Relaxed structures from a DFT study of interstitial B at the 30° Shockley partial in C (Fd-3m)

They can include metastable forms and reference structures, such as a clean host or a free molecule. Learned potentials proposed many of the starting structures, and made any amorphous part.

The defect in the perfect supercell (BC576, charge -3, net moment 0.4 μB), relaxed in r2SCAN:
577
Lattice="13.0796 -12.3316 0 13.0796 12.3316 0 0 0 10.0687" pbc="T T T"
C 14.532 -8.739 0
C 15.981 -8.231 0.006
C 15.978 -6.691 0.012
C 13.079 -6.168 0.003
C 17.423 -6.187 0.018
C 13.077 -4.627 0.006
C 17.411 -4.644 0.034
C 18.842 -4.15 0.041
C 10.173 -4.113 0
C 14.529 -4.115 0.011
C 10.173 -2.573 0.003
C 14.529 -2.572 0.01
C 7.267 -2.059 -0.001
C 11.626 -2.059 0.006
C 15.98 -2.06 0.015
C 7.267 -0.519 0.002
C 11.626 -0.519 0.007
C 15.985 -0.518 0.007
C 8.721 -0.005 0.005
C 13.079 -0.004 0.007
C 17.438 -0.005 0.004
C 4.359 1.533 0.002
C 8.72 1.534 0.008
C 13.08 1.538 0.005
C 5.811 2.045 0.007
C 10.175 2.048 0.009
C 14.533 2.052 0.002
C 5.808 3.58 0.012
C 10.174 3.586 0.011
C 14.532 3.594 -0.001
C 7.262 4.092 0.018
C 11.626 4.105 0.005
C 7.259 5.621 0.025
C 11.624 5.648 0.003
C 10.157 8.204 -0.001
C 18.799 -2.588 0.096
C 8.734 6.113 0.053
C 8.741 7.608 0.096
C 20.198 -2.096 0.222
C 12.354 -10.277 1.248
C 9.446 -8.222 1.248
C 6.54 -6.167 1.249
C 3.636 -2.572 1.25
C 22.499 -2.058 1.231
C 0.73 -0.515 1.245
C 22.522 -0.521 1.235
C 23.978 -0.003 1.237
C 23.98 1.54 1.242
C 21.073 2.049 1.241
C 21.073 3.593 1.245
C 18.166 4.11 1.249
C 18.166 5.651 1.249
C 15.26 7.706 1.249
C 16.713 8.22 1.25
C 12.35 9.763 1.236
C 13.806 10.275 1.242
C 12.353 -8.737 1.253
C 16.71 -8.744 1.265
C 13.804 -8.225 1.258
C 9.446 -6.682 1.252
C 13.803 -6.684 1.264
C 18.158 -6.695 1.276
C 10.899 -6.167 1.256
C 15.251 -6.174 1.27
C 6.541 -4.626 1.252
C 10.899 -4.627 1.26
C 15.246 -4.632 1.276
C 19.605 -4.648 1.289
C 21.069 -4.151 1.317
C 7.993 -4.113 1.255
C 12.35 -4.114 1.264
C 16.687 -4.122 1.285
C 7.994 -2.573 1.258
C 12.35 -2.573 1.266
C 16.673 -2.575 1.296
C 5.088 -2.059 1.254
C 9.446 -2.059 1.262
C 13.801 -2.059 1.269
C 18.098 -2.067 1.31
C 5.088 -0.519 1.257
C 9.447 -0.519 1.265
C 13.804 -0.517 1.266
C 18.15 -0.519 1.271
C 2.182 -0.003 1.251
C 6.54 -0.006 1.261
C 10.9 -0.006 1.266
C 15.256 -0.003 1.265
C 19.613 -0.005 1.254
C 2.182 1.537 1.255
C 6.54 1.532 1.266
C 10.901 1.534 1.267
C 15.258 1.539 1.261
C 19.616 1.537 1.25
C 3.632 2.048 1.26
C 7.993 2.044 1.27
C 12.353 2.05 1.265
C 16.712 2.054 1.256
C 7.993 3.579 1.275
C 12.353 3.592 1.263
C 16.712 3.595 1.253
C 5.082 4.098 1.271
C 9.453 4.084 1.283
C 13.806 4.108 1.258
C 9.453 5.607 1.288
C 13.806 5.65 1.255
C 6.532 6.145 1.281
C 10.9 6.155 1.265
C 15.259 6.165 1.252
C 10.901 7.707 1.254
C 12.353 8.219 1.251
C 21.032 -2.587 1.359
C 13.081 -10.791 2.506
C 14.534 -10.28 2.512
C 10.173 -8.736 2.506
C 14.532 -8.739 2.517
C 11.626 -8.223 2.511
C 15.984 -8.227 2.523
C 7.266 -6.68 2.507
C 11.624 -6.681 2.516
C 15.982 -6.686 2.528
C 8.72 -6.167 2.51
C 13.076 -6.17 2.521
C 17.433 -6.175 2.534
C 8.719 -4.626 2.514
C 13.073 -4.628 2.526
C 17.428 -4.633 2.539
C 5.814 -4.112 2.51
C 10.172 -4.113 2.518
C 14.522 -4.116 2.532
C 18.881 -4.123 2.543
C 5.815 -2.572 2.512
C 10.172 -2.572 2.521
C 14.518 -2.572 2.535
C 23.246 -2.572 2.491
C 2.91 -2.058 2.506
C 7.268 -2.059 2.517
C 11.624 -2.059 2.524
C 15.96 -2.06 2.54
C 2.91 -0.517 2.509
C 7.268 -0.519 2.52
C 11.625 -0.519 2.525
C 15.976 -0.515 2.528
C 20.34 -0.515 2.516
C 24.707 -0.515 2.496
C 0.002 -0.002 2.502
C 4.362 -0.005 2.515
C 8.721 -0.007 2.524
C 13.078 -0.004 2.525
C 17.431 0.001 2.523
C 21.797 -0.001 2.498
C 4.361 1.536 2.519
C 8.721 1.532 2.527
C 13.079 1.538 2.523
C 17.435 1.543 2.516
C 21.799 1.54 2.499
C 5.814 2.047 2.524
C 10.176 2.043 2.53
C 14.532 2.053 2.519
C 18.89 2.059 2.507
C 23.253 2.055 2.501
C 5.812 3.587 2.529
C 10.177 3.578 2.533
C 14.532 3.595 2.516
C 18.891 3.599 2.506
C 7.266 4.098 2.533
C 11.628 4.103 2.524
C 15.985 4.11 2.512
C 20.346 4.111 2.504
C 7.264 5.637 2.537
C 11.628 5.647 2.521
C 15.986 5.651 2.51
C 8.721 6.144 2.541
C 13.08 6.163 2.515
C 17.439 6.166 2.508
C 13.082 7.706 2.509
C 17.44 7.707 2.508
C 10.169 8.215 2.515
C 14.535 8.219 2.508
C 14.536 9.761 2.502
C 11.625 10.274 2.494
C 18.87 -2.577 2.551
C 20.336 -2.065 2.569
C 8.713 7.688 2.551
C 12.356 -10.276 3.763
C 12.354 -8.735 3.769
C 16.713 -8.74 3.781
C 9.447 -8.219 3.764
C 13.806 -8.223 3.775
C 9.446 -6.679 3.768
C 13.805 -6.682 3.78
C 18.164 -6.686 3.791
C 6.54 -6.165 3.766
C 10.899 -6.167 3.773
C 15.256 -6.17 3.785
C 6.54 -4.625 3.769
C 10.898 -4.627 3.777
C 15.254 -4.628 3.789
C 19.615 -4.632 3.798
C 7.993 -4.112 3.772
C 12.349 -4.113 3.783
C 16.705 -4.116 3.794
C 21.072 -4.119 3.798
C 3.639 -2.571 3.765
C 7.994 -2.572 3.775
C 12.348 -2.572 3.786
C 16.701 -2.572 3.795
C 21.067 -2.567 3.78
C 5.09 -2.058 3.769
C 9.446 -2.059 3.779
C 13.797 -2.058 3.789
C 18.154 -2.059 3.796
C 22.529 -2.054 3.752
C 0.733 -0.514 3.76
C 5.09 -0.518 3.773
C 9.447 -0.52 3.782
C 13.802 -0.516 3.785
C 18.161 -0.512 3.78
C 22.529 -0.51 3.752
C 2.185 -0.002 3.766
C 6.542 -0.005 3.778
C 10.9 -0.007 3.785
C 15.254 -0.001 3.784
C 19.617 0.011 3.764
C 23.984 0.002 3.754
C 2.183 1.539 3.77
C 6.541 1.535 3.782
C 10.901 1.532 3.786
C 15.257 1.541 3.779
C 23.982 1.544 3.758
C 19.616 1.551 3.761
C 7.994 2.048 3.786
C 3.635 2.051 3.776
C 12.353 2.05 3.783
C 16.71 2.058 3.773
C 21.073 2.062 3.757
C 7.994 3.587 3.79
C 12.354 3.592 3.781
C 16.711 3.599 3.77
C 21.072 3.601 3.761
C 5.086 4.104 3.787
C 9.449 4.099 3.791
C 13.807 4.108 3.776
C 18.164 4.118 3.764
C 9.446 5.641 3.793
C 13.807 5.65 3.772
C 18.165 5.655 3.765
C 6.538 6.157 3.795
C 10.9 6.162 3.78
C 15.261 6.164 3.769
C 10.9 7.706 3.773
C 15.263 7.706 3.766
C 12.356 8.22 3.766
C 16.716 8.22 3.766
C 12.36 9.763 3.753
C 13.813 10.275 3.757
C 13.086 -10.788 5.022
C 14.537 -10.277 5.028
C 10.176 -8.731 5.022
C 14.535 -8.736 5.033
C 11.628 -8.219 5.027
C 15.987 -8.224 5.039
C 7.266 -6.677 5.024
C 11.627 -6.679 5.032
C 15.986 -6.682 5.044
C 8.72 -6.164 5.027
C 13.079 -6.167 5.037
C 17.439 -6.17 5.049
C 8.72 -4.625 5.031
C 13.078 -4.626 5.041
C 5.814 -4.112 5.028
C 10.172 -4.112 5.036
C 14.529 -4.113 5.046
C 5.816 -2.572 5.03
C 10.172 -2.572 5.04
C 14.53 -2.571 5.048
C 18.896 -2.568 5.043
C 23.27 -2.56 5.002
C 2.916 -2.057 5.021
C 7.268 -2.059 5.034
C 11.624 -2.059 5.043
C 20.354 -2.046 4.993
C 2.914 -0.516 5.025
C 7.268 -0.519 5.037
C 11.626 -0.519 5.043
C 15.984 -0.514 5.041
C 20.346 -0.495 5.008
C 24.718 -0.509 5.01
C 0.01 0.003 5.016
C 4.364 -0.003 5.031
C 8.721 -0.006 5.041
C 13.078 -0.003 5.043
C 17.436 0.003 5.036
C 21.806 0.014 5.008
C 4.363 1.538 5.035
C 8.721 1.534 5.044
C 13.079 1.538 5.041
C 17.437 1.547 5.029
C 21.802 1.552 5.012
C 10.175 2.047 5.044
C 5.815 2.05 5.04
C 14.532 2.054 5.038
C 18.888 2.077 5.017
C 23.257 2.062 5.016
C 5.814 3.591 5.045
C 10.174 3.588 5.045
C 14.533 3.596 5.034
C 18.889 3.609 5.019
C 7.267 4.105 5.048
C 11.627 4.107 5.04
C 15.985 4.111 5.03
C 20.345 4.118 5.02
C 11.626 5.65 5.038
C 15.986 5.652 5.028
C 13.081 6.164 5.031
C 17.439 6.167 5.026
C 8.717 7.71 5.049
C 13.085 7.706 5.025
C 17.441 7.706 5.026
C 10.177 8.224 5.031
C 14.539 8.22 5.022
C 14.548 9.762 5.016
C 11.644 10.28 5.006
C 17.438 -4.626 5.052
C 18.893 -4.113 5.056
C 15.984 -2.057 5.05
C 7.266 5.647 5.052
C 8.721 6.162 5.051
C 21.082 -2.538 6.206
C 22.559 -2.035 6.237
C 12.361 -10.27 6.279
C 12.358 -8.73 6.285
C 16.714 -8.738 6.298
C 9.449 -8.214 6.281
C 13.809 -8.22 6.291
C 9.447 -6.677 6.286
C 13.807 -6.679 6.295
C 18.166 -6.683 6.307
C 6.54 -6.166 6.285
C 10.901 -6.165 6.29
C 15.259 -6.168 6.301
C 6.54 -4.626 6.287
C 10.899 -4.625 6.294
C 15.259 -4.625 6.303
C 19.623 -4.624 6.316
C 7.994 -4.113 6.29
C 12.352 -4.112 6.299
C 16.712 -4.113 6.308
C 21.077 -4.095 6.305
C 3.638 -2.571 6.284
C 7.993 -2.572 6.293
C 12.352 -2.572 6.301
C 16.72 -2.569 6.308
C 5.09 -2.058 6.288
C 9.446 -2.059 6.297
C 13.806 -2.058 6.304
C 18.181 -2.053 6.31
C 0.742 -0.511 6.274
C 5.089 -0.518 6.291
C 9.446 -0.518 6.299
C 13.806 -0.516 6.301
C 18.17 -0.503 6.29
C 22.545 -0.491 6.255
C 2.188 0 6.281
C 6.542 -0.005 6.295
C 10.9 -0.005 6.301
C 15.26 -0.002 6.3
C 23.996 0.013 6.266
C 19.613 0.056 6.253
C 2.185 1.541 6.287
C 6.541 1.536 6.299
C 10.9 1.536 6.301
C 15.26 1.54 6.296
C 19.612 1.572 6.262
C 23.99 1.552 6.274
C 7.994 2.049 6.301
C 3.636 2.052 6.293
C 12.353 2.052 6.299
C 16.713 2.056 6.291
C 21.075 2.074 6.269
C 7.993 3.59 6.305
C 12.353 3.594 6.298
C 16.712 3.598 6.288
C 21.074 3.606 6.277
C 5.087 4.105 6.303
C 9.448 4.104 6.302
C 13.806 4.109 6.293
C 18.165 4.114 6.284
C 9.445 5.644 6.308
C 13.806 5.651 6.29
C 18.166 5.653 6.285
C 6.541 6.164 6.312
C 10.9 6.166 6.297
C 15.26 6.165 6.287
C 10.907 7.713 6.291
C 15.262 7.706 6.284
C 12.364 8.222 6.28
C 16.715 8.219 6.284
C 12.392 9.768 6.26
C 13.83 10.276 6.267
C 20.391 -1.937 7.381
C 13.091 -10.782 7.538
C 14.539 -10.274 7.545
C 10.18 -8.726 7.538
C 14.537 -8.735 7.55
C 11.632 -8.214 7.544
C 7.267 -6.68 7.543
C 11.629 -6.677 7.548
C 8.72 -6.166 7.545
C 8.72 -4.626 7.548
C 5.814 -4.112 7.545
C 5.815 -2.572 7.547
C 23.346 -2.541 7.481
C 2.912 -2.057 7.542
C 2.911 -0.517 7.543
C 24.736 -0.496 7.521
C 20.338 -0.445 7.474
C 0.016 0.009 7.53
C 4.362 -0.004 7.548
C 21.822 0.046 7.508
C 17.441 1.541 7.548
C 21.812 1.564 7.522
C 18.894 2.059 7.54
C 23.265 2.073 7.532
C 18.893 3.598 7.543
C 15.986 4.11 7.548
C 20.347 4.112 7.54
C 15.986 5.651 7.546
C 13.079 6.165 7.549
C 17.44 6.165 7.544
C 13.082 7.707 7.543
C 17.441 7.706 7.544
C 10.18 8.236 7.545
C 14.536 8.22 7.542
C 14.542 9.762 7.537
C 11.687 10.286 7.496
C 15.985 -8.226 7.556
C 15.986 -6.683 7.559
C 13.081 -6.165 7.554
C 17.436 -6.174 7.565
C 13.08 -4.625 7.558
C 17.44 -4.624 7.564
C 10.172 -4.112 7.553
C 14.532 -4.113 7.562
C 18.901 -4.125 7.581
C 10.173 -2.573 7.555
C 14.535 -2.572 7.562
C 18.942 -2.56 7.57
C 7.267 -2.059 7.551
C 11.626 -2.059 7.559
C 15.991 -2.058 7.564
C 7.268 -0.519 7.554
C 11.627 -0.518 7.559
C 15.99 -0.516 7.558
C 8.72 -0.004 7.557
C 13.079 -0.003 7.559
C 17.444 -0.001 7.553
C 4.361 1.535 7.552
C 8.72 1.536 7.56
C 13.08 1.538 7.557
C 5.813 2.048 7.557
C 10.174 2.05 7.56
C 14.533 2.053 7.554
C 5.81 3.586 7.561
C 10.173 3.59 7.561
C 14.533 3.595 7.551
C 7.265 4.105 7.564
C 11.626 4.108 7.556
C 7.26 5.644 7.57
C 11.625 5.651 7.554
C 8.722 6.168 7.562
C 8.723 7.726 7.561
C 21.337 -2.216 8.367
C 22.67 -1.949 8.669
C 12.367 -10.258 8.798
C 16.706 -8.751 8.816
C 12.363 -8.725 8.804
C 9.448 -8.22 8.8
C 13.81 -8.217 8.809
C 9.447 -6.68 8.804
C 13.808 -6.679 8.813
C 18.145 -6.721 8.827
C 6.54 -6.167 8.802
C 10.9 -6.167 8.808
C 15.259 -6.169 8.819
C 19.534 -4.717 8.85
C 6.54 -4.627 8.804
C 10.899 -4.626 8.812
C 15.258 -4.627 8.821
C 7.993 -4.113 8.807
C 12.352 -4.113 8.815
C 16.711 -4.117 8.828
C 3.636 -2.571 8.802
C 7.994 -2.573 8.81
C 12.352 -2.572 8.817
C 16.72 -2.574 8.823
C 5.088 -2.059 8.806
C 9.447 -2.059 8.814
C 13.806 -2.059 8.819
C 18.182 -2.058 8.836
C 0.732 -0.514 8.796
C 5.088 -0.518 8.808
C 9.447 -0.518 8.816
C 13.806 -0.517 8.817
C 18.172 -0.52 8.812
C 22.598 -0.453 8.767
C 2.182 -0.003 8.802
C 6.541 -0.005 8.813
C 10.9 -0.005 8.817
C 15.26 -0.003 8.816
C 19.627 -0.02 8.79
C 24.021 0.052 8.781
C 2.181 1.536 8.806
C 6.54 1.535 8.816
C 10.9 1.536 8.818
C 15.26 1.539 8.812
C 19.624 1.531 8.799
C 24.006 1.569 8.791
C 3.63 2.045 8.811
C 7.993 2.049 8.819
C 12.353 2.052 8.816
C 16.714 2.053 8.808
C 21.077 2.053 8.793
C 7.992 3.589 8.822
C 12.352 3.593 8.814
C 16.713 3.595 8.806
C 21.074 3.595 8.798
C 5.071 4.086 8.821
C 9.447 4.104 8.821
C 13.806 4.109 8.81
C 18.166 4.11 8.802
C 9.445 5.643 8.827
C 13.806 5.651 8.807
C 18.166 5.651 8.803
C 6.496 6.117 8.833
C 10.896 6.164 8.814
C 15.259 6.165 8.804
C 10.894 7.708 8.807
C 15.261 7.706 8.802
C 12.351 8.221 8.801
C 16.714 8.219 8.802
C 12.363 9.764 8.785
C 13.812 10.275 8.796
B 21.015 -4.281 8.933
C 20.779 -2.893 9.325
C 23.225 -2.563 10.016
C 24.712 -0.505 10.046
C 21.807 -0.026 10.039
C 21.8 1.529 10.048
C 11.618 10.277 10.042
C 13.084 -10.787 10.058
C 14.534 -10.279 10.064
C 10.174 -8.735 10.058
C 11.629 -8.22 10.062
C 7.267 -6.682 10.06
C 11.626 -6.68 10.066
C 8.72 -6.168 10.062
C 8.72 -4.626 10.065
C 5.814 -4.113 10.062
C 5.814 -2.572 10.064
C 2.909 -2.058 10.059
C 20.339 -0.551 10.064
C 2.908 -0.517 10.061
C 0.005 0.001 10.055
C 4.361 -0.006 10.066
C 17.44 1.537 10.066
C 18.895 2.049 10.058
C 23.258 2.056 10.052
C 18.893 3.593 10.059
C 15.986 4.109 10.064
C 20.347 4.108 10.057
C 15.986 5.651 10.062
C 13.078 6.164 10.066
C 17.44 6.165 10.06
C 13.079 7.707 10.06
C 17.44 7.706 10.06
C 14.533 8.219 10.059
C 14.536 9.761 10.056
